First-principles data

| Crystal | Symmetry | System | Theory | Remark | Result |
|---|---|---|---|---|---|
| amorphous In-Ga oxide (In:Ga = 2:1) | - | O atom (bonded to 2 In and 1 Ga; to 3 In and 1 Ga without the defect; 2.72 Å from the defect) at an O vacancy (charge +2; the missing O was bonded to 4 In; nearest metals In at 2.2 Å, In at 2.4 Å, In at 2.6 Å, In at 2.7 Å and In at 3.5 Å) | LAK on r2SCAN geometries | such values missed their lab check; a learned potential made the glass | oxygen-17 quadrupolar coupling C_Q -3.41 MHz |
| SiH2Cl adsorbed on Ni/Si-terminated NiSi(111) precovered with 1.9 dmap per nm² | - | 1.54 nm² cell, dmap: 1-dimethylamino-2-propoxide | r2SCAN+rVV10//rev-vdW-DF2 | the same calculation in rev-vdW-DF2 missed its lab check on clean surfaces; the layer has a lower arrangement that the search missed | formation energy E_f with respect to gaseous SiH₄, HCl and H₂ -1.79 eV |
| reaction Ru(chd)* → Ru(cyclo[CH2CHCHCHCHCH])* + H* on Ru(10-15) precovered with 13.3 O per nm² | - | 1.35 nm² cell, chd: 1,3-cyclohexadiene | rev-vdW-DF2 | this method missed its lab check on clean surfaces' barriers; the barrier may be too high, as the path starts above the reactants' lowest state; the search may have missed a lower arrangement of the layer; the barrier may be too low, as DFT didn't follow the whole path; it binds differently on the clean surface | ΔEa,app (covered − clean), with gas-phase reference states 2.11 eV |
| GaN | - | arsenic interstitial, +3 charge state, excluding phonon scattering by free carriers, isotropic average | PBEsol (partly with r2SCAN force constants) + T-matrix and Boltzmann transport | the same calculation in r2SCAN missed its lab check on dopants that give free carriers; the defect's scattering is probably a little low; rough, as an atom is too loosely held to be harmonic | defect concentration nd that lowers κL by 10% at 300 K 2.9e+18 per cm³; defect concentration nd that lowers κL by 50% at 300 K 3.6e+19 per cm³ |
| the gas-phase protolysis WOCl3F + HCl → WOCl4 + HF | - | - | ωB97X-D3(BJ) | - | new W–Cl bond length in the first product 2.28 Å; first-product Mayer bond order for the newly created W–Cl bond 1.10; Hirshfeld charge of W in the first product 0.69 e; r(H–F) for the bond formed in the second product 0.93 Å; Mayer bond order between the newly bonded H and F atoms in the second product 0.97 |
| *SiBrI₃ → *SiBrI₂ + *I on Mo₅Si₃(110) (Si-terminated) | - | - | r2SCAN+rVV10//rev-vdW-DF2 | not checked against measurements | reaction energy with each species adsorbed separately -0.48 eV |
| uncovered (111) face of aluminum | - | C atom (bonded to H and 2 C; one of 2 alike) of intact adsorbed CoCp(CO)2, surface coverage 0.91 nm⁻² | r2SCAN ΔSCF on r2SCAN+rVV10 geometries | its lab check passed, but had no case like this; partly dissociated, with a bond stretched by over 18% | EB(C 1s) (EF = 0, calibrated to one experimental line) 283.82 eV |
| SiH2Cl adsorbed on Si-terminated tetragonal WSi2(112) precovered with 9.6 Si per nm² | - | 1.24 nm² cell | RPBE//rev-vdW-DF2 | the same calculation in rev-vdW-DF2 missed its lab check on clean surfaces; the surface itself rearranges | formation energy E_f with respect to gaseous SiH₄, HCl and H₂ -0.93 eV; shift in adsorption energy vs. the clean surface (positive if weaker) 0.27 eV |
| an O vacancy with added H near the interface of SiO2 on the polar faces of GaN | - | 1.2 Å into the amorphous SiO2 from interface 1, the Ga face, (0001), of GaN against SiO2 | r²SCAN | one site in one model; one charge is only metastable; includes a wider rearrangement of the stack; the same calculation in HSE06 missed its lab check | +1/0 trap level above the GaN valence band edge 2.39 eV |
| alpha-Al2O3 | R-3c | N on O's site next to Y on Al's site, charge 0, spin 1/2, about C1 symmetry, nucleus: O with 3 Al at 1.81 to 1.96 Å and 1 Y at 2.06 Å, 4.22 Å from the atom with the most spin | r2SCAN on HSE06 geometries | - | ¹⁷O NQCC 2.94 MHz; spin-up minus spin-down electron count in the atom's Voronoi cell 0.017 electrons |
| amorphous gallium-zinc oxide (1:2 Ga:Zn) | - | Ga atom (with a share of the trapped electrons; neighbours O at 1.86, 1.92 and 1.96 Å; nearest metal Ga at 2.48 Å; 1.73 Å from the defect) at an O vacancy (charge 0; the missing O was bonded to 3 Ga; nearest metals Ga at 1.4 Å, Ga at 1.7 Å, Ga at 2.4 Å, Zn at 3.4 Å and Zn at 3.7 Å) | r²SCAN | a learned potential made the glass; includes a lasting rearrangement of the glass | sphere-projected s population difference for the same atom (defective minus defect-free) 0.09 |
| NbN | #225 | uniaxial strain εzz, z ⊥ (110), εxx = εyy = εxy = 0 | r²SCAN | in r2SCAN the structure is unstable, or nearly so, even before it's strained | d(Nb–N) of the most stretched bond at tensile strain ε = 0% 2.206 Å; d(Nb–N) of the most stretched bond at tensile strain ε = 1.2% 2.219 Å; d(Nb–N) of the most stretched bond at tensile strain ε = 3% 2.239 Å; d(Nb–N) of the most stretched bond at tensile strain ε = 6% 2.273 Å; d(Nb–N) of the most stretched bond at tensile strain ε = 9% 2.307 Å; d(Nb–N) of the most stretched bond at tensile strain ε = 12% 2.342 Å |
| Ga₃AlP₄ | #215 | iron interstitial, ordered phase of the alloy | DD-RSH-CAM | this charge state isn't settled | distance between Fe and its nearest neighbor P in the +2 charge state 2.41 Å; distance between Fe and its nearest neighbor P in the +1 charge state 2.39 Å; distance between Fe and its nearest neighbor Ga in the 0 charge state 2.51 Å |
| amorphous indium-gallium oxide (1:2 In:Ga) | - | O atom (neighbours Ga at 2.02 Å (which has 4 O), In at 2.10 Å (5 O), Ga at 2.20 Å (5 O), In at 2.23 Å (5 O); 2.4 Å from the defect) at an O vacancy (charge 0; the missing O was bonded to 3 In and 1 Ga; nearest metals Ga at 1.8 Å, In at 2.0 Å, In at 2.0 Å, In at 2.8 Å and In at 3.6 Å) | r²SCAN | such values missed their lab check; a learned potential made the glass | oxygen-17 quadrupolar coupling C_Q 3.15 MHz; EFG asymmetry parameter η 0.80 |
| N diffusion along the Rh(111)/O-terminated α-quartz SiO₂(0001) coincidence interface | - | 13:4 heterointerface supercell, azimuthal angle 13.9°, misfit strain of -1.5% and -1.5% accommodated in SiO₂ | RPBE | the same calculation in r2SCAN missed its lab check; an idealized interface; some host atoms leave their sites in the lowest form | total activation energy for diffusion along [1̄01] 0.93 eV; total activation energy for diffusion along [12̄1] 0.93 eV; minimum activation energy over directions, referenced to bulk diffusion -0.21 eV; minimum Qgb plus segregation energy, relative to lattice diffusion -1.07 eV |
| F on O's site in amorphous Ga-Zn oxide (Ga:Zn = 1:1) | - | at an O site originally bonded to Ga at 1.80 Å, Ga at 1.83 Å, Zn at 1.95 Å | r²SCAN | a learned potential made the glass; not checked against measurements; one site in one model | Fermi level, counted upwards from the conduction band minimum, at which the ion takes two electrons and parts into a neutral O vacancy and a distant ion (charge +1) 0.33 eV |
| bare p(2×2) buckled-dimer (100) surface of germanium modified by adding 3.1 fluorine atoms per square nanometer | - | recoil ejection of GeF from the surface, outward momentum normal to the surface imparted to the entire GeF moiety, attached via 3 Ge–Ge bonds with its Ge lying 1.67 Å beneath the topmost atom, 1.28 nm² simulation cell, 0 K | r2SCAN molecular dynamics | this method missed its lab check on differences between elements' cohesive energies; a weaker kick sends it skimming sideways, and might free it in the end; the threshold for a recoil of one of its atoms alone could be quite different | minimum recoil energy for ejection 5.52 eV; recoil threshold in units of the frozen-atom removal energy 1.21 |
| hexagonal GeO₂ | - | complex formed by a substitutional silicon impurity at the germanium site and a substitutional hafnium impurity at the germanium site, charge 0, C1 symmetry, local vibrational mode: the 5th highest of 9, in a phonon gap | r²SCAN | its lab check passed, but had no case like this | ν_harm 677 cm^-1; harmonic frequency with the defect's ²⁸Si replaced by ³⁰Si 669 cm^-1; harmonic frequency ω with an O atom 1.62 Å away from the defect's Si labeled as ¹⁸O instead of ¹⁶O 669 cm^-1 |
| amorphous indium-gallium oxide (1:1 In:Ga) | - | O atom (bonded to 1 In and 3 Ga at 1.88 to 2.25 Å), quenched structure 6, no defects | HSE06 on r2SCAN geometries | such values missed their lab check; a learned potential made the glass | oxygen-17 quadrupolar coupling C_Q 2.88 MHz |
| HfO₂ (polar orthorhombic Pca2₁) doped with Tb on 6.25% of the cation sublattice and charge-balanced by vacancies on 1.56% of O sites | - | fully relaxed, one Hf₃₀Tb₂O₆₃ special quasirandom structure (SQS), single-domain, x_1 along the long axis and x_3 along P, with P referenced to fluorite | LDA | not checked against measurements | elastic stiffness C44 90 GPa; elastic stiffness C55 88 GPa; elastic stiffness C66 127 GPa |
| diamond cubic Si | Fd-3m | Bi on Si's site next to interstitial Cl, net spin 0 μB at charge +2 and 1 μB at charge +1 | r²SCAN | one charge is never the lowest (negative U); the pair isn't bound at some charges; such values missed their lab check | reorganisation energy λ for q = +2, starting at the q = +1 equilibrium geometry 0.19 eV; Huang–Rhys S of the final charge state +2 after a vertical transition at the geometry of charge state +1 8.6; effective vibrational quantum ħΩ at charge +2 along the generalized coordinate Q between charge states +2 and +1 22 meV; effective vibrational quantum ħΩ at charge +1 along the generalized coordinate Q between charge states +2 and +1 14 meV; full width at half maximum of the emission band at 0 K for hole capture at charge +1 0.16 eV |
| amorphous In-Ga-Zn oxide (In:Ga:Zn = 3:2:1) | - | O atom (bonded to 2 Ga and 1 Zn; 2.54 Å from the defect) at interstitial H (charge -1; as H on metal; nearest metals Ga at 1.7 Å, Ga at 1.9 Å, Ga at 2.8 Å, Ga at 2.9 Å and In at 3.3 Å) | HSE06 on r2SCAN geometries | such values missed their lab check; a learned potential made the glass; usually not the lowest form at this charge | oxygen-17 quadrupolar coupling C_Q 6.46 MHz |
| gaseous Te(CF3)Cl | - | name: chloro(trifluoromethyl)tellurium | binary-encounter-Bethe (BEB) theory on G0W0 levels//ωB97X-D3(BJ) | not checked against measurements | electron-impact total ionization cross section (TICS) at 10 eV 0.202 Å²; electron-impact total ionization cross section (TICS) at 12 eV 0.698 Å²; electron-impact total ionization cross section (TICS) at 15 eV 1.96 Å²; electron-impact total ionization cross section (TICS) at 20 eV 4.40 Å²; electron-impact total ionization cross section (TICS) at 30 eV 8.32 Å²; electron-impact total ionization cross section (TICS) at 50 eV 11.8 Å² |
| Pd₂Si | #189 | substitutional iron impurity at the palladium site, lowest of the nonequivalent sites, elemental-reference or zero-vacancy-energy bounds for the rich limits, equilibrium with other compounds disregarded | RPBE on r2SCAN geometries | not checked against measurements | dissolution energy of Fe from bulk Fe (Pd-rich) 1.21 eV; dissolution energy of Fe from bulk Fe (Si-rich) 0.22 eV |
| a 3-atom Zn cluster on bare rutile TiO2(110) | - | lowest heaped or upright form | r2SCAN+rVV10 | depends on the slab's thickness | minimum intra-cluster Zn-Zn bond length 2.48 Å; shortest adsorbate–O(surface) distance 2.03 Å; net atomic charge summed over the cluster, Bader method 1.43 e; μ_spin(cluster), Hirshfeld 0.0 μB; binding energy of the cluster to the surface, relative to the free cluster in the same frozen geometry (positive if bound) 1.69 eV |
| sinoite (Si₂N₂O) | - | substitutional cobalt impurity at the silicon site, charge -2, spin 3/2, about C1 symmetry, nucleus: Co with 1 O at 1.87 Å and 3 N at 1.95 to 1.96 Å, part of the defect and with the most spin | DD-PBE0 on HSE06 geometries | not checked against measurements | quadrupolar coupling constant CQ of ⁵⁹Co 48.0 MHz |
| interstitial Cl in amorphous In-Ga-Zn oxide (In:Ga:Zn = 5:1:6) | - | Fermi level at the conduction band minimum, against ½Cl2 | r²SCAN | a learned potential made the glass; not checked against measurements | σ of the defect formation energy E^f over all sampled sites for q = -1 0.34 eV |
| Hf(CpH)Cl adsorbed on Hf/N-terminated HfN(100) | - | - | rev-vdW-DF2 | - | d(Hf_ads–N_surf), shortest 2.13 Å; d_min(Hf_ads-Hf_surf) 3.10 Å; d(C_ads–Hf_surf), shortest 2.47 Å; d(Cl_ads–Hf_surf), shortest 2.65 Å; longest Hf–C bond in the adsorbed species 2.48 Å; maximum C-C bond length within the adsorbate 1.54 Å |
| cubic In₂O₃ | - | complex formed by an oxygen monovacancy and an indium monovacancy, In site with O coordination number 6 and average bond distance 2.19 Å, supercell moment 1 μB for charge +2, 0 μB for charge +1 | HISS | one charge is never the lowest (negative U); this method missed its lab check | (2+/1+) double donor level above the valence band 2.10 eV; (2+/1+) double donor level below the conduction band 1.45 eV |
| surface step Rh(CH₂CHCH₂)₂* + H* → Rh(CH₂CHCH₂)* + CH₃CHCH₂* on the (100) face of rhodium | - | - | rev-vdW-DF2 | this method puts whole depositions too far uphill | reaction energy with each species adsorbed separately 0.35 eV |
| GaAlSb₂ | #115 | titanium interstitial, ordered phase of the alloy | DD-RSH-CAM | - | distance between Ti and its nearest neighbor Ga in the +2 charge state 2.79 Å; distance between Ti and its nearest neighbor Ga in the +1 charge state 2.73 Å |
| amorphous phase of As₂Se₃ | - | reaction As-Se + HCl → As-Cl + H-Se of one molecule with one As-Se bond, site selected as typical, As–Se distance 2.41 Å, first shell of 3 Se for the attacked As and 2 As for the leaving Se, As–Se–As = 93° | r2SCAN+rVV10 | a learned potential made the glass; the highest of 2 saddles | transition-state ΔZPE with respect to the free molecule and the bare glass -0.03 eV |